Ag1 Bi1 Cs4 Te1 in R3m was studied in DFT (r2SCAN), where its formation energy equals -0.7 eV atom⁻¹.
Within DFT (r2SCAN), Ge1 Si1 Ti2 in Pmc2_1 is found to have a density ρ of 5.32 g/cc, a decomposition energy ΔEd (compound minus competing phases) of 29 meV atom⁻¹, an atomization energy per atom of 5.18 eV atom⁻¹ and a density of states at the Fermi level of 0.21 per eV per atom.